Calculated properties

a shorted capacitor of polar (Pca21) Hf0.5Zr0.5O2 (001) between O-ended IrO2(100) electrodes, 8 cation planes thick, ordered alloy, rutile IrO2 strained to fit the film, abrupt single-domain model, polarization counted from cubic fluorite, with 1/2 N added for each outermost cation at its top interface, polarized away from the top interface by r2SCAN+rVV10 (remark: not checked against measurements; an electrode reconstructed; the reference film became distorted at an interface) => ΔΦ$_{Bn}$ (top interface, vs. stoichiometric interface) -0.63 eV
a 4-layer stack of GaS in AbbA BccB CaaC BccB stacking, sites lettered from the bottom, anions in capitals by DFT (LDA) (remark: not checked against measurements; the LDA lacks long-range dispersion) => binding energy per interface between layers 8.47 meV/Å²
clean TiN(100) surface, surface Ti atom (bonded to 5 N, and to C of the adsorbate; 0.2 Å above the adsorbate-free surface's top heavy atom) beside the adsorbed product of the step AlMe2Cl → AlMeCl* + Me*, coverage = 0.86/nm2 by r2SCAN+rVV10 (remark: the program warned about the relaxation's electronic state; the product may have lower forms) => d$_{min}$(Ti–N) 2.10 Å, d$_{max}$(Ti–N) 2.31 Å, Ti–C bond length to the adsorbate 2.14 Å
aqueous conversion of [Te(C3H3O4)(OH)3] (seesaw, singlet, ligand bound by 1 carboxyl O, protonated at carboxyl O) to [Te(C3H3O4)(OH)3(H2O)] (square pyramidal, singlet, ligand bound by 1 carboxyl O, protonated at carboxyl O), balanced by liquid water; ligand, in any protonation state: malonate by r2SCAN-D4/SMD//B3LYP-D4 with no outer waters (remark: not checked against measurements) => standard free energy change ΔG° at 25 °C 17.1 kJ mol⁻¹
α-quartz GeO$_2$ [P3$_1$21, no. 152], Al–N complex (Al$_{\mathrm{Ge}}$–N$_{\mathrm{O}}$), charge +1, spin 1/2, about C1 symmetry, nucleus: Ge with 3 O at 1.72 to 1.77 Å and 1 N at 1.92 Å, 1.92 Å from the atom with the most spin by DD-PBE0 on HSE06 geometries => e²qQ/h of ⁷³Ge 30.2 MHz, atomic spin population (Voronoi partitioning) 0.004 electrons
NbC [Fm-3m, no. 225], interstitial B atom (B$_{\mathrm{i}}$), lowest-energy site, B coordinated by 3 C and 1 Nb, B from B$_2$H$_6$ with H$_2$ as by-product by DFT (r2SCAN) (remark: not checked against measurements; the defect's cell may have distorted, which slightly raises its energy) => energy of solution ΔE$_{sol}$ (ZPE not included) 3.39 eV, ZPE-corrected solution energy 3.07 eV
aqueous conversion of [Fe(H3SiO4)2(H2O)4] (octahedral, quintet, ligand bound by 2 O, protonated at O ×6) to [Fe(H3SiO4)2(H2O)3] (trigonal bipyramidal, quintet, ligand bound by 2 O, protonated at O ×6), balanced by liquid water; ligand, in any protonation state: silicate by ωB97M-V/SMD//B3LYP-D4 with 12 explicit outer waters and a learned potential's vibrations (remark: not checked against measurements; unsure by about 10 kJ/mol) => standard free energy change ΔG° at 25 °C 10.0 kJ mol⁻¹
reaction CH$_3$CH$_2$I* → C$_2$H$_5$* + I* on Ru(0001) precovered with 4.9 C$_2$H$_5$ per nm², surface cell area 1.02 nm² by RPBE//rev-vdW-DF2 (remark: the layer has a lower arrangement that the search missed; the program warned about an electronic state; the search may have missed a lower arrangement of the layer; the reactant is unbound in this method, so this means little) => activation barrier relative to the adsorbed reactant 0.69 eV
aqueous-phase [Sn(NH$_2$OH)(OH)(H$_2$O)$_2$]+, distorted seesaw, singlet, ligand bound by 1 O on N, protonated at amine N; ligand, in any protonation state: hydroxylamine by B3LYP-D4/C-PCM with no outer waters => maximum harmonic frequency ω$_{max}$ 3823 cm⁻¹
amorphous Al2O3 with 7.2 OH per nm², C atom (in C16H41HfN4; bonded to 3 H and C; one of 8 alike) of reacted Hf(NEt2)4 (turned into C16H41HfN4 (with H from the slab, on O)), coverage 0.45 per nm² by r2SCAN on r2SCAN+rVV10 geometries (remark: one small patch, and a learned potential made the glass; the surface is metastable, as it has a lower form; other products may be lower) => Bader charge on C in the ground state -0.02 e, Bader charge of C with the core hole (hole charge included) -1.09 e, extra electrons in the adsorbate's Bader volumes with the core hole relative to the ground state (overestimate of charge transfer) 0.08, initial-state ΔBE(C 1s) range across like atoms (max − min) 0.48 eV
zinc blende CdTe, Bi atom occupying a Cd lattice site (Bi$_{\mathrm{Cd}}$), net charge +1 e by DFT (r2SCAN) (remark: such values missed their lab check, which had only other elements) => Te 3d ΔBE (initial state, defective minus perfect crystal, 4-atom average at 3.0 Å from the defect center) 0.51 eV, Cd 3d ΔBE (initial state, defective minus perfect crystal, 11-atom average at 4.7 Å from the defect center) 0.29 eV
antipolar o-ZrO$_2$ (001) film (Pbca, freestanding, 6 cation layers thick), indexed using lattice parameters 10.1, 5.3 and 5.1 Å, applied biaxial strain of -3%, nothing adsorbed by r2SCAN on r2SCAN+rVV10 geometries (remark: not checked against measurements; it may have no barrier to the lower form; only metastable) => E$_{surf}$ (mean of both faces, relative to the equally strained crystal) 1.76 J/m2, energy relative to the unstrained bulk monoclinic (P21/c) phase 602.5 meV per cation, unsigned vacuum potential jump ΔV$_{vac}$ between opposite faces 0.00 eV
amorphous In-Ga-Zn oxide (In:Ga:Zn = 1:2:1), O atom (neighbours Ga at 1.84 Å (which has 4 O), Ga at 1.89 Å (4 O), Zn at 2.01 Å (4 O); H at 2.19 Å; 2.19 Å from the defect) at interstitial H (charge -1; as H on metal; nearest metals In at 1.7 Å, Ga at 1.8 Å, Ga at 2.5 Å, Zn at 3.1 Å and Ga at 3.4 Å) by HSE06 ΔSCF on r2SCAN geometries (remark: not checked against measurements; a learned potential made the glass; usually not the lowest form at this charge; includes a lasting rearrangement of the glass; without the cell's charged background, about 0.2 eV higher per unit of positive charge) => O 1s core-level binding energy shift relative to the O average in the defect-free film -0.48 eV
a single W adatom on Mo(110) with Pt in a quarter of its top layer by r2SCAN+rVV10 (remark: the added element's arrangement is assumed) => nearest-neighbour distance to Mo at the saddle point for the most facile hop 2.25 Å, h$_{TS}$ of the easiest hop (zero at the clean surface's outermost atom) 1.76 Å, Bader charge at the saddle point for the most favorable hop 0.13 e, unsigned Hirshfeld spin moment of the adatom in the transition state for the easiest hop 0.00 μB
H_i defect in amorphous In-Sn-Zn oxide, cation ratio In:Sn:Zn = 3:1:2 by DFT (r2SCAN) (remark: a learned potential made the glass; not checked against measurements; the RPA puts such levels lower in energy) => std. dev. among sites of the +1/-1 transition energy level (only hydride sites kept for q = -1) 0.17 eV
amorphous In-Ga-O with In:Ga = 2:1, In atom (bonded to 4 O; 2.97 Å from the defect) at an O vacancy (charge +2; the missing O was bonded to 4 In; nearest metals In at 2.3 Å, In at 2.4 Å, In at 2.5 Å, In at 2.8 Å and In at 3.0 Å) by DFT (r2SCAN) (remark: not checked against measurements; a learned potential made the glass; without the cell's charged background, about 0.2 eV higher per unit of positive charge; with the core hole its sign may differ) => In 1s BE shift (initial state only) vs. mean In BE of the defect-free film 1.00 eV, initial-state chemical shift of the In 1s XPS binding energy from the same atom's defect-free value 0.22 eV
surface dissociation step RuCl2(CO)2* + * → RuCl(CO)2* + Cl* on Al/Ru-terminated RuAl(110) by RPBE//rev-vdW-DF2 => activation barrier relative to the adsorbed reactant 0.16 eV
S-site Sb in free-standing 1T-ZrS$_2$ single layer by rev-vdW-DF2 (remark: not checked against measurements) => q = 0 formation energy w.r.t. solid Sb and α-S 3.15 eV
protonolysis reaction Ta(CH$_3$)$_3$Cl$_2$(g) + CH$_3$SH(g) → Ta(CH$_3$S)(CH$_3$)$_2$Cl$_2$(g) + CH$_4$(g) by transition-state theory with Eckart tunneling on CCSD(T)//ωB97X-D3(BJ) (remark: the same calculation in ωB97M-V missed its lab check on rates; its basis overbinds saddles with such heavy atoms, so the barrier is probably too low) => base-10 logarithm of the limiting high-pressure rate constant k$_∞$ in cm³ molecule⁻¹ s⁻¹ at 100 °C -23.2, base-10 logarithm of the limiting high-pressure rate constant k$_∞$ in cm³ molecule⁻¹ s⁻¹ at 200 °C -21.6, base-10 logarithm of the limiting high-pressure rate constant k$_∞$ in cm³ molecule⁻¹ s⁻¹ at 300 °C -20.4, base-10 logarithm of the limiting high-pressure rate constant k$_∞$ in cm³ molecule⁻¹ s⁻¹ at 400 °C -19.6
ferroelectric orthorhombic HfO$_2$ (space group Pca21) with 1.56% of the anion sites occupied by S, stress-free Hf$_{32}$O$_{63}$S supercell, uniform polarization switching through the Pbcm phase, oxygen passing through the cation planes by r2SCAN+rVV10 => mean anion displacement between the two polarization states, relative to the cations 0.662 Å, anion effective charge Z$_{eff}$ averaged over its displacement -2.05 e
trivalent Si center back-bonded to two Si atoms and one O atom near the Si(001)/Al$_2$O$_3$ interface, 0.6 Å into the Si from interface 1, the upper (001) face of Si against Al2O3, total charge -1, reaction: Si-H + H in a bond of the channel → bare Si + H2 by r2SCAN + harmonic transition-state theory (remark: one path at one site in one model; the bonds that change differ from those named; only H's modes are counted; no tunnelling; the same calculation in HSE06 missed its lab check) => forward H/D kinetic isotope effect at 125 °C 3.8, forward H/D kinetic isotope effect at 400 °C 2.2, KIE (k$_H$/k$_D$) of the reverse reaction at 125 °C 3.5, KIE (k$_H$/k$_D$) of the reverse reaction at 400 °C 2.6
an O vacancy with added S near the interface of amorphous HfO2 on amorphous InGaZnO4, 0.0 Å into the amorphous HfO2 from interface 1 by hybrid DFT (HSE06) (remark: one site in one model; includes a wider rearrangement of the stack; a lower structure may be missing; not checked against measurements) => binding energy of S relative to a free S atom (positive if bound), charge state +2 before and after binding 2.32 eV, E$_{bind}$ of S (isolated-atom reference, positive = stable against loss of the atom), E$_F$ at the amorphous InGaZnO$_4$ CBM 3.21 eV
regular Hf atom (as a self-trapping site) near the interface of HfO2/nitrided SiO2 on Si(001), a-HfO$_2$, 3.3 Å from interface 3 = 2nd SiO$_2$/HfO$_2$ interface, 5×O coordination by hybrid DFT (HSE06) (remark: one site in one model; shallow levels aren't counted) => q for all E$_F$ within the Si band gap 0.00 e
A-La$_2$O$_3$, Zr–vacancy complex (Zr$_{\mathrm{La}}$–V$_{\mathrm{O}}$), charge 0, spin 1/2, on the O site with 4 La at a mean 2.39 Å, about Cs symmetry, nucleus: La with 7 O at 2.36 to 2.69 Å, 5.85 Å from the atom with the most spin by hybrid DFT (HSE06) (remark: hardly checked against measurements for such a metal; this charge is never the stable one; the orbital term is left out, and may be large; the isotropic part lacks core polarization) => smallest-magnitude principal value of the HFC tensor A(¹³⁹La) 6.94 MHz, intermediate-magnitude principal value of the HFC tensor A(¹³⁹La) 7.44 MHz, ¹³⁹La A-tensor principal component (largest in magnitude) 10.9 MHz
a free-standing (100) film of 8 cation layers cut from tetragonal (P42/nmc) Hf0.5Zr0.5O2, indexed on a 3.6 × 3.6 × 5.2 Å cell, Hf and Zr in alternate planes, with 1 × (O replaced by NH) on each face per 37 Å² cell by r2SCAN+rVV10 (remark: not checked against measurements; it may have no barrier to the lower form; only metastable) => effective coordination number (ECN) in cation layer 1 from the surface, top and bottom averaged 5.4, effective coordination number (ECN) in cation layer 3 from the surface, top and bottom averaged 7.1, effective coordination number (ECN) in cation layer 4 from the surface, top and bottom averaged 6.9
interstitial H near the interface of amorphous HfO2 on amorphous In2O3, 3.4 Å into the amorphous HfO2 from interface 1, bonded to 1 O at charge +1, bonded to 2 Hf at charge -1 by DFT (r2SCAN) (remark: one site in one model; one charge is only metastable; not converged with the cell's size; its depth differs with its charge; the same calculation in HSE06 missed its lab check) => (+1/-1) charge transition level above the a-In$_2$O$_3$ VBM 2.69 eV
hydrogen-passivated (2×1) reconstruction of the germanium (001) surface, outside the reaction site, reaction PH2* + H* → PH* + H2(g) (elimination from an adsorbed fragment; the group's H leaves with the other site's H) at the two atoms of one dimer (Ge-PH2 and Ge-H), 2.56 nm² surface cell by r2SCAN+rVV10 => TS distance between the two H atoms that become bonded 0.77 Å, transition-state interatomic distance of the P–H bond broken in the reaction 2.36 Å, transition-state interatomic distance of the Ge–H bond broken in the reaction 2.47 Å, lower bound on the imaginary frequency of the transition state 272 cm⁻¹
Cu_Sc at the CSL interface between Al$_3$Sc(111) and 3C-SiC(111) with Si termination of the 3C-SiC, one solute atom per 1.16 nm², with SiC strained 4.1% and 4.1% to fit a 4:13 surface-cell match at 13.9° rotation by RPBE (remark: not checked against measurements; an idealized interface, with no sites tried inside the SiC) => segregation energy at the most stable site, relative to a substitutional site in bulk Al$_3$Sc (negative = favorable segregation) -1.23 eV
step HI* → H* + I* on the Al-terminated Al$_3$Ta(110) surface with an I precoverage of 6.5 nm⁻², surface cell area 1.4 nm² by harmonic transition-state theory on r2SCAN+rVV10//rev-vdW-DF2 (remark: the same calculation in rev-vdW-DF2 missed its lab check on clean surfaces' barriers; the layer has a lower arrangement that the search missed) => log10 of the forward rate constant in s⁻¹ at 200 °C 5.2, log10 of the forward rate constant in s⁻¹ at 300 °C 6.5, log10 of the forward rate constant in s⁻¹ at 400 °C 7.4, log10 of the reactive uptake coefficient at 300 °C, excluding site blocking by the layer -5.9
Nb$_2$N [P-31m, no. 162], Ca atom occupying a Nb lattice site (Ca$_{\mathrm{Nb}}$) by DFT (r2SCAN) (remark: not checked against measurements) => heat of solution of calcium (references: bulk Ca and bulk Nb) 1.55 eV
RuSi [Pm-3m, no. 221], vacancy-assisted Ga migration, substitutional on the Ru site, paired with V_Ru by PBEsol on r2SCAN geometries (remark: the same calculation in r2SCAN missed its lab check; may not be converged with the cell's size) => activation energy of diffusion at a fixed vacancy concentration 3.43 eV
the second intermediate in the aqueous cleavage of the Si-H bond of Si(SiH3)2(OH)-H (a cluster model of silicon) by water (helped by H3PO4), 3 further explicit waters, etchant at 1 mol/L, associative path; at this point: adduct by B3LYP-D4/C-PCM => distance between the central Si and the leaving H 1.578 Å